Computed values

Crystal, System, Method, Remark, Result
gaseous SiMe2(OH)⁻, "singlet, anion of: hydroxodimethylsilicon", ωB97X-D3(BJ), -, Si-C distance (center to ligand) 1.941 Å; Si-O distance 1.758 Å; C-Si-C angle 96 degrees; C-Si-O angle 99 degrees
Si(CH3)2(OH)-CH3 in an aqueous medium, before any attack on the bond shown by the dash, B3LYP-D4/C-PCM, -, Si-C distance (bond to the leaving group) 1.867 Å
first transition state in the aqueous cleavage of the Si-C bond of Si(OH)3-CH2SiH3 (a cluster model of SiC or SiCO) by acid hydrolysis with H3O⁺, "2 further explicit waters, etchant at 1 mol/L, dissociative path; at this point: H transfer", B3LYP-D4/C-PCM, -, Si-C distance (bond to the leaving group) 1.929 Å; magnitude of the imaginary frequency 1236 cm-1
third transition state in the aqueous cleavage of the Si-C bond of SiF3-CH3 (a cluster model of a low-k organosilicate) by HF, "6 further explicit waters, etchant at 1 mol/L, associative path; at this point: Si-C breaks and H transfer", B3LYP-D4/C-PCM, -, Si-C distance (bond to the leaving group) 2.203 Å; magnitude of the imaginary frequency 1364 cm-1
gaseous SiMe3⁺, "singlet, cation of: trimethylsilyl radical", ωB97X-D3(BJ), -, Si-C distance (center to ligand) 1.821 Å; C-Si-C angle 120 degrees
second transition state in the aqueous cleavage of the Si-C bond of SiF3-CH3 (a cluster model of a low-k organosilicate) by F⁻, "4 further explicit waters, etchant at 1 mol/L, associative path; at this point: Si-O forms", B3LYP-D4/C-PCM, -, Si-C distance (bond to the leaving group) 1.866 Å; magnitude of the imaginary frequency 42 cm-1; Si-O distance (forming bond) 2.672 Å; angle between the forming bond and the bond to the leaving group 178 degrees
third transition state in the aqueous cleavage of the Si-C bond of SiF3-CH3 (a cluster model of a low-k organosilicate) by HF2⁻, "6 further explicit waters, etchant at 1 mol/L, associative path; at this point: Si-C breaks and H transfer", B3LYP-D4/C-PCM, -, Si-C distance (bond to the leaving group) 2.116 Å; magnitude of the imaginary frequency 1191 cm-1
gas-phase metathesis Si(CH3)3(N(CH3)2) + SiH2Cl2 → SiCl(CH3)2(N(CH3)2) + SiH2ClCH3, -, ωB97X-D3(BJ), -, Si-C distance (reacting bond in the first reactant) 1.87 Å; Si-C Mayer bond order (reacting bond in the first reactant) 1.13; Hirshfeld charge on the Si in the first reactant 0.41 e; Si-Cl distance (reacting bond in the second reactant) 2.04 Å; Si-Cl Mayer bond order (reacting bond in the second reactant) 1.18; Hirshfeld charge on the Si in the second reactant 0.35 e
second transition state in the aqueous cleavage of the Si-C bond of SiF3-CH2SiH3 (a cluster model of SiC or SiCO) by acid hydrolysis with H3O⁺, "3 further explicit waters, etchant at 1 mol/L, associative path; at this point: Si-O forms, Si-C breaks and 3 H transfers", B3LYP-D4/C-PCM, -, Si-C distance (bond to the leaving group) 2.000 Å; magnitude of the imaginary frequency 271 cm-1
the transition state of the gas-phase ligand exchange Si(CH3)3(N(CH3)2) + SiH3N(CH3)2 → Si(CH3)2(N(CH3)2)2 + SiH3CH3, singlet path, ωB97X-D3(BJ), -, Si-C distance (breaking bond) 2.28 Å; Si-C Mayer bond order (breaking bond) 0.58; Si-N distance (breaking bond) 1.83 Å; Si-N Mayer bond order (breaking bond) 0.76; Si-N distance (forming bond) 1.94 Å; Si-N Mayer bond order (forming bond) 0.63
gaseous SiMe3(NCO), name: (isocyanato)trimethylsilane, ωB97X-D3(BJ), -, Si-C distance (center to ligand) 1.863 Å; Si-N distance 1.735 Å; C-Si-C angle 111 degrees; smallest C-Si-N angle 107 degrees; largest C-Si-N angle 108 degrees
reactant complex of the gas-phase reaction CoCp(CO) + Si(CH3)(OSiH3)3 → Co(Si(OSiH3)3)(CH3)Cp(CO), triplet; second reactant: a molecular model of a methyl; surface modeled: a low-k organosilicate, ωB97X-D3(BJ), -, Si-C distance (bond that the reaction breaks) 1.84 Å; Si-C Mayer bond order (bond that the reaction breaks) 1.23; Co-Si distance (bond that the reaction forms) 3.29 Å; Co-Si Mayer bond order (bond that the reaction forms) 0.02; Co-C distance (bond that the reaction forms) 3.32 Å; Co-C Mayer bond order (bond that the reaction forms) 0.02
"first transition state in the aqueous cleavage of the Si-C bond of SiF-CH2 at a corner of the cage Si4(CH2)6, whose other corners bear H (a cluster model of SiC) by water", "3 further explicit waters, in pure water, associative path; at this point: Si-O forms", B3LYP-D4/C-PCM, -, Si-C distance (bond to the leaving group) 1.940 Å; magnitude of the imaginary frequency 59 cm-1; Si-O distance (forming bond) 1.960 Å; angle between the forming bond and the bond to the leaving group 84 degrees
product-side complex on the gas-phase ligand-exchange pathway from In(CH3)3 + SiH2I2 to In(CH3)2I + SiH2ICH3, singlet, ωB97X-D3(BJ), -, Si-C distance (bond that the reaction forms) 1.85 Å; Si-C Mayer bond order (bond that the reaction forms) 1.15
gaseous SiMe2(OSiMe3)⁻, "singlet, anion of: dimethyl(trimethylsiloxo)silicon", ωB97X-D3(BJ), -, Si-C distance (center to ligand) 1.939 Å; Si-O distance (center to ligand) 1.767 Å; C-Si-C angle (at the central atom) 97 degrees; C-Si-O angle (at the central atom) 97 degrees
transition state of the gas-phase reaction Hf(MeCp)2(CH3)2 + Si(NH2)4 → Hf(MeCp)2(CH3)(NH2) + Si(CH3)(NH2)3, singlet path; second reactant: a molecular model of an amino group; surface modeled: silicon nitride, ωB97X-D3(BJ), "another of the model's groups binds in the highest saddle, which may lie too low", Si-C distance (forming bond) 2.47 Å; Si-C Mayer bond order (forming bond) 0.30
gaseous SiEt3, -, PBE0-D3(BJ), -, Si-C distance (centre to ligand) 1.889 Å; intrinsic atomic orbital charge on the central Si 0.80 e; Bader charge on the central Si 2.06 e
gaseous SiMe3(NEtMe), -, PBE0-D3(BJ), -, Si-C distance (centre to ligand) 1.878 Å; Si-N distance (centre to ligand) 1.733 Å; intrinsic atomic orbital charge on the central Si 1.28 e; Bader charge on the central Si 2.93 e
gaseous SiMeBr3⁺, "doublet, cation of: tribromo(methyl)silane", ωB97X-D3(BJ), -, Si-C distance 1.824 Å; shortest Si-Br distance (center to ligand) 2.134 Å; longest Si-Br distance (center to ligand) 2.258 Å; smallest Br-Si-Br angle 79 degrees; largest Br-Si-Br angle 112 degrees; smallest Br-Si-C angle 114 degrees
the second transition state in the aqueous cleavage of the Si-C bond of SiF3-CH3 (a cluster model of a low-k organosilicate) by OH⁻, "6 further explicit waters, etchant at 1 mol/L, associative path; at this point: Si-O forms, Si-C breaks and H transfer", B3LYP-D4/C-PCM, -, Si-C distance (bond to the leaving group) 2.179 Å; magnitude of the imaginary frequency 1486 cm-1; Si-O distance (forming bond) 1.873 Å; angle between the forming bond and the bond to the leaving group 78 degrees
transition state of the gas-phase reaction MoH2Cp2 + SiCl(OSiH3)3 → MoH2CpCl + Si(OSiH3)3(cyclo[CHCHCHCHCH]), singlet path; second reactant: a molecular model of a chloride; surface modeled: silica, ωB97X-D3(BJ), -, Si-C distance (forming bond) 1.92 Å; Si-C Mayer bond order (forming bond) 0.89
product-side complex on the gas-phase ligand-exchange pathway from Al(CH3)2Cl + SiCl4 to Al(CH3)Cl2 + SiCl3CH3, singlet, ωB97X-D3(BJ), -, Si-C distance (bond that the reaction forms) 1.83 Å; Si-C Mayer bond order (bond that the reaction forms) 1.21
gaseous SiMe3(dmp), name: (3-dimethylaminopropyl)trimethylsilane, ωB97X-D3(BJ), -, Si-C distance (center to ligand) 1.877 Å; Si-N distance 4.751 Å; smallest C-Si-C angle 109 degrees; largest C-Si-C angle 110 degrees; smallest C-Si-N angle 19 degrees; largest C-Si-N angle 118 degrees
gaseous Si(iPr)F2, name: difluoro(isopropyl)silicon, ωB97X-D3(BJ), -, Si-C distance (center to ligand) 1.881 Å; Si-F distance (center to ligand) 1.606 Å; C-Si-F angle 108 degrees; F-Si-F angle 106 degrees
the gas-phase ligand exchange SiCl(CH3)3 + SiH3N(CH3)2 → SiCl(CH3)2(N(CH3)2) + SiH3CH3, -, ωB97X-D3(BJ), -, Si-C distance (reacting bond in the first reactant) 1.86 Å; Si-C Mayer bond order (reacting bond in the first reactant) 1.15; Hirshfeld charge on the Si in the first reactant 0.39 e; Si-N distance (reacting bond in the second reactant) 1.72 Å; Si-N Mayer bond order (reacting bond in the second reactant) 1.11; Hirshfeld charge on the Si in the second reactant 0.34 e
gaseous Si(iPr)Cl3, name: trichloro(isopropyl)silane, ωB97X-D3(BJ), -, Si-C distance (center to ligand) 1.853 Å; Si-Cl distance (center to ligand) 2.038 Å; C-Si-Cl angle 111 degrees; Cl-Si-Cl angle 108 degrees
the transition state of the gas-phase reaction Hf(CH3)2Cp2 + SiH(NH2)3 → HfH(CH3)Cp2 + Si(CH3)(NH2)3, singlet path; second reactant: a molecular model of a hydride on nitride; surface modeled: silicon nitride, ωB97X-D3(BJ), -, Si-C distance (forming bond) 1.95 Å; Si-C Mayer bond order (forming bond) 0.96
the transition state of the gas-phase silylation Pt(CH3)2(cod) + Si2H6 → Pt(SiH3)(CH3)(cod) + SiH3CH3, "singlet path, step 1 of 2; cod: 1,5-cyclooctadiene", ωB97X-D3(BJ), -, Si-C distance (bond that the reaction forms) 2.98 Å; Si-C Mayer bond order (bond that the reaction forms) 0.05
the intermediate in the aqueous cleavage of the Si-C bond of Si(OSiH3)(OH)2-CH3 (a cluster model of a low-k organosilicate) by HF2⁻, "3 further explicit waters, etchant at 1 mol/L, associative path; at this point: adduct", B3LYP-D4/C-PCM, -, Si-C distance (bond to the leaving group) 1.863 Å; Si-F distance (new bond) 1.724 Å; angle between the new bond and the bond to the leaving group 96 degrees
gaseous SiMeF3⁻, "doublet, anion of: trifluoro(methyl)silane", ωB97X-D3(BJ), the ion is at best metastable, Si-C distance 1.901 Å; shortest Si-F distance (center to ligand) 1.655 Å; longest Si-F distance (center to ligand) 1.709 Å; smallest C-Si-F angle 96 degrees; largest C-Si-F angle 105 degrees; smallest F-Si-F angle 93 degrees
the second transition state in the aqueous cleavage of the Si-C bond of Si(CH2SiH3)2(OH)-CH2SiH3 (a cluster model of SiC or SiCO) by OH⁻, "3 further explicit waters, etchant at 1 mol/L, associative path; at this point: Si-C breaks and H transfer", B3LYP-D4/C-PCM, -, Si-C distance (bond to the leaving group) 2.655 Å; magnitude of the imaginary frequency 246 cm-1
first transition state in the aqueous cleavage of the Si-C bond of Si(OH)2F-CH3 (a cluster model of a low-k organosilicate) by HF, "3 further explicit waters, etchant at 1 mol/L, associative path; at this point: Si-F forms and H transfer", B3LYP-D4/C-PCM, -, Si-C distance (bond to the leaving group) 1.856 Å; magnitude of the imaginary frequency 153 cm-1; Si-F distance (forming bond) 2.149 Å; angle between the forming bond and the bond to the leaving group 86 degrees